First-principles data

* Zr₉O₂N₄ (space group P3̄c1, no. 165), (101̄2) facet: r2SCAN surface energy 1.99 J/m2
* AcI₃ (space group P6₃/m, no. 176), (235̄0) facet: r2SCAN surface energy 0.10 J/m2
* BaIrTe₃ (space group Pnma, no. 62), (1 0 3) facet: r2SCAN surface energy 0.43 J/m2
* HfAu (space group Cmcm), (101) surface: r2SCAN surface energy 1.52 J/m2